Simulation summary

crystal & case & functional & remark & result \\
\hline
amorphous-phase Ga₂O₃ & Ga atom (bonded to 4 O; 3.97 Å from the defect) at interstitial H (charge -1; as a hydroxyl; nearest metals Ga at 2.4 Å, Ga at 2.6 Å, Ga at 3.0 Å, Ga at 3.4 Å and Ga at 3.4 Å) & r²SCAN & such values missed their lab check; a learned potential made the glass; metals trap two of the electrons; includes a lasting rearrangement of the glass & NQCC C_Q for Ga-71 -9.4 MHz; electric-field-gradient (EFG) asymmetry η 0.84 \\
amorphous oxide with a metal composition of In:Ga:Zn = 2:3:1 & Ga atom (bonded to 4 O at 1.81 to 1.91 Å), quenched structure 3, no defects & r²SCAN with semicore states & such values missed their lab check; a learned potential made the glass & NQCC C_Q for Ga-71 9.8 MHz \\
amorphous oxide with a metal composition of In:Ga:Zn = 1:3:6 & Ga atom (bonded to 4 O; 2.52 Å from the defect) at an O vacancy holding one H (charge -1; as H on metal; the missing O was bonded to 4 Zn; nearest metals Zn at 1.6 Å, Zn at 1.8 Å, Zn at 1.8 Å, Zn at 2.3 Å and Zn at 3.1 Å) & HSE06 on r²SCAN geometries & such values missed their lab check; a learned potential made the glass; metals trap two of the electrons, and in HSE06 such forms are almost never as stable as charge +1 & NQCC C_Q for Ga-71 -11.3 MHz \\
amorphous Ga-Zn oxide (Ga:Zn = 5:1) & Ga atom (with a share of the trapped electrons; neighbours O at 1.85, 1.87 and 1.96 Å; nearest metal Zn at 2.64 Å; 1.7 Å from the defect) at an O vacancy (charge 0; the missing O was bonded to 2 Ga and 1 Zn; nearest metals Zn at 1.6 Å, Ga at 1.7 Å, Ga at 1.7 Å, Ga at 3.2 Å and Ga at 3.7 Å) & HSE06 on r²SCAN geometries & such values missed their lab check; a learned potential made the glass & NQCC C_Q for Ga-71 17.0 MHz; electric-field-gradient (EFG) asymmetry η 0.28 \\
amorphous ternary oxide containing indium and gallium in a mole ratio of 1 to 2 & Ga atom (bonded to 5 O; to 4 O without the defect; 2.19 Å from the defect) at an O vacancy (charge +2; the missing O was bonded to 3 Ga; nearest metals Ga at 2.2 Å, Ga at 2.6 Å, Ga at 2.6 Å, Ga at 3.1 Å and Ga at 3.2 Å) & r²SCAN & such values missed their lab check; a learned potential made the glass; includes a lasting rearrangement of the glass; the sign means little, as η is near 1 & NQCC C_Q for Ga-71 -19.9 MHz; electric-field-gradient (EFG) asymmetry η 0.98 \\
amorphous ternary oxide containing gallium and zinc in a mole ratio of 2 to 1 & Ga atom (bonded to 4 O; 3.72 Å from the defect) at an O vacancy (charge +2; the missing O was bonded to 2 Ga and 1 Zn; nearest metals Ga at 1.9 Å, Ga at 2.0 Å, Zn at 2.0 Å, Zn at 3.2 Å and Ga at 3.3 Å) & r²SCAN & such values missed their lab check; a learned potential made the glass; includes a lasting rearrangement of the glass; the sign means little, as η is near 1 & NQCC C_Q for Ga-71 12.6 MHz; electric-field-gradient (EFG) asymmetry η 0.90 \\
low-density amorphous structure of InGaZnO₄ at 5.53 grams per cubic centimetre & Ga atom (bonded to 4 O; 3.92 Å from the defect) at two interstitial H from a split H2 (charge 0; as one H on metal and a hydroxyl; the metals nearest to either H are Zn at 1.7 Å, Zn at 1.7 Å, Zn at 2.3 Å, Ga at 2.4 Å and Ga at 2.6 Å) & HSE06 on r²SCAN geometries & such values missed their lab check; a learned potential made the glass & NQCC C_Q for Ga-71 -15.1 MHz \\
amorphous oxide with a metal composition of In:Ga:Zn = 1:3:2 & Ga atom (bonded to 4 O at 1.82 to 1.91 Å), quenched structure 6, no defects & r²SCAN with semicore states & such values missed their lab check; a learned potential made the glass & NQCC C_Q for Ga-71 19.0 MHz \\
amorphous Ga-Zn oxide (Ga:Zn = 1:2) & Ga atom (bonded to 5 O; 2.98 Å from the defect) at an O vacancy (charge +2; the missing O was bonded to 2 Ga and 1 Zn; nearest metals Zn at 2.8 Å, Ga at 2.9 Å, Ga at 3.0 Å, Zn at 3.0 Å and Ga at 3.3 Å) & HSE06 on r²SCAN geometries & such values missed their lab check; a learned potential made the glass; includes a lasting rearrangement of the glass & NQCC C_Q for Ga-71 24.3 MHz \\
amorphous ternary oxide containing indium and gallium in a mole ratio of 1 to 1 & Ga atom (neighbours O at 1.88, 1.90, 1.91 and 2.03 Å; H at 1.67 Å; nearest metal In at 2.94 Å; 1.67 Å from the defect) at an O vacancy with one H 2.1 Å away (charge -1; as H on metal; the missing O was bonded to 1 In and 2 Ga; the metals nearest to the vacant site are Ga at 1.4 Å, In at 1.7 Å, Ga at 2.5 Å, Ga at 3.4 Å and Ga at 3.4 Å) & LAK on r²SCAN geometries & such values missed their lab check; a learned potential made the glass; the structure isn't a minimum in HSE06; metals trap two of the electrons, and in HSE06 such forms are almost never as stable as charge +1 & NQCC C_Q for Ga-71 19.3 MHz; electric-field-gradient (EFG) asymmetry η 0.50 \\
amorphous In-Ga oxide (In:Ga = 1:5) & Ga atom (bonded to 4 O; 3.77 Å from the defect) at an O vacancy holding one H (charge -1; as H on metal; the missing O was bonded to 3 Ga; nearest metals Ga at 1.8 Å, Ga at 1.8 Å, Ga at 2.0 Å, Ga at 3.3 Å and Ga at 3.6 Å) & LAK on r²SCAN geometries & such values missed their lab check; a learned potential made the glass; metals trap two of the electrons, and in HSE06 such forms are almost never as stable as charge +1 & NQCC C_Q for Ga-71 21.8 MHz \\
amorphous ternary oxide containing gallium and zinc in a mole ratio of 1 to 1 & Ga atom (bonded to 4 O; 3.82 Å from the defect) at an O vacancy holding one H (charge +1; as H on metal; the missing O was bonded to 3 Ga; nearest metals Ga at 1.9 Å, Ga at 2.4 Å, Ga at 2.8 Å, Zn at 2.9 Å and Zn at 3.4 Å) & HSE06 on r²SCAN geometries & such values missed their lab check; a learned potential made the glass & NQCC C_Q for Ga-71 24.8 MHz \\
amorphous In-Ga oxide (In:Ga = 2:1) & Ga atom (bonded to 5 O; 3.52 Å from the defect) at an O vacancy (charge +2; the missing O was bonded to 3 In and 1 Ga; nearest metals In at 2.3 Å, Ga at 2.4 Å, In at 2.5 Å, In at 3.2 Å and Ga at 3.5 Å) & r²SCAN & such values missed their lab check; a learned potential made the glass & NQCC C_Q for Ga-71 14.6 MHz; electric-field-gradient (EFG) asymmetry η 0.56 \\
amorphous oxide with a metal composition of In:Ga:Zn = 1:4:1 & Ga atom (bonded to 4 O; 3.03 Å from the defect) at an O vacancy (charge +2; the missing O was bonded to 2 Ga and 1 Zn; nearest metals Ga at 2.1 Å, Ga at 2.4 Å, Ga at 2.8 Å, Ga at 3.0 Å and Zn at 3.2 Å) & LAK on r²SCAN geometries & such values missed their lab check; a learned potential made the glass & NQCC C_Q for Ga-71 -32.3 MHz \\